Calculated properties

## caesium hexachloroplumbate(IV) (Cs2PbCl6) (Fm-3m)
r²SCAN+rVV10 results
electric field gradient (EFG) Vzz at cesium nuclei: 0.00 ×10²¹ V/m²
electric field gradient (EFG) Vzz at lead nuclei: 0.00 ×10²¹ V/m²
electric field gradient (EFG) Vzz at chlorine nuclei: 17.8 ×10²¹ V/m²
asymmetry parameter of the electric field gradient at Cl: 0.00
Cl NQCC (absolute value): 35.2 MHz
maximum chlorine nuclear quadrupole resonance (NQR) frequency: 17.6 MHz

## Pd5MgP (P4/mmm)
r²SCAN results
B0: 159 GPa

## TlPaVO5 (C2/c)
HSE06 results
theoretical bandgap: 2.22 eV

## In3Au2 (P6_3/mmc)
r²SCAN results
mean Bader effective charge QB of Au: -0.94 e
mean Bader effective charge QB of In: 0.63 e